Simulation summary

SrCa₃Sb₄N₄ (#8) by HSE06 → alloy formation enthalpy from the P21/m parent compounds CaSbN and SrSbN 10.09 meV atom⁻¹